Si4C3Ge (P-4m2), P substituting for C (site 2 of 2), 1 in 12
functional: r2SCAN
remark: doubtful
density of states within about 0.4 eV of the Fermi level: 0.162 states/eV per atom

Ga4PAs2Sb (R3m, #160)
functional: PBE+D4
density of states within about 0.4 eV of the Fermi level: 0.038 states/eV per atom

SrZn13 (Fm-3c, #226)
functional: PBE+D3(BJ)
density of states within about 0.4 eV of the Fermi level: 0.155 states/eV per atom

Cu3Al (P21/m, #11), substitutional zinc impurity at the aluminum site, Zn doping level: 25%
functional: r²SCAN+D4
density of states within about 0.4 eV of the Fermi level: 0.259 states/eV per atom

HfTaSe4 (P-3m1, #164), neutral antisite hafnium on the tantalum sublattice, supercell of 24 atoms
functional: rev-vdW-DF2
density of states within about 0.4 eV of the Fermi level: 0.335 states/eV per atom

HfPtSe2Te2 (P3m1, #156), substitutional antimony impurity at the tellurium site (next to 3 Pt), 1 out of 8
functional: r²SCAN+D3(BJ)-ATM
density of states within about 0.4 eV of the Fermi level: 0.250 states/eV per atom

Si5C (Imm2), neutral C interstitial, 30-atom cell
functional: LDA
density of states within about 0.4 eV of the Fermi level: 0.130 states/eV per atom

Ta2NbC3 (P-3m1)
functional: LDA
density of states within about 0.4 eV of the Fermi level: 0.325 states/eV per atom

SiGe5C4 (Cm, #8)
functional: GFN1-xTB (tight binding)
remark: doubtful: it relaxed to a cell whose proportions differ from the given one's by over 8%
density of states within about 0.4 eV of the Fermi level: 0.167 states/eV per atom
highest zone-centre vibration of the computed cell: 1004 cm⁻¹
energy of mixing from Si3C2 and Ge3C2 in the Cm structure: 59.66 meV/atom

RhPtCo3Al10 (Pm, #6), neutral vacancy on the cobalt sublattice (next to 8 Al, 1 Co and 1 Rh), supercell of 30 atoms
functional: r2SCAN
density of states within about 0.4 eV of the Fermi level: 0.382 states/eV per atom

Sn2GeSi (R3m, #160), neutral vacancy on the tin sublattice (next to 1 Si and 3 Sn), supercell of 28 atoms
functional: PBEsol
density of states within about 0.4 eV of the Fermi level: 0.265 states/eV per atom

WMo3N4 (Fmm2, #42), substitutional carbon impurity at the nitrogen site (next to 5 Mo and 1 W), 1 out of 12
functional: PBEsol
density of states within about 0.4 eV of the Fermi level: 0.500 states/eV per atom